KZnP, (11-20)-oriented film, ca. 10 Å thick, in the ordered crystal's own setting, outermost K sites occupied by Na | HISS | calculated VBM–CBM gap 2.16 eV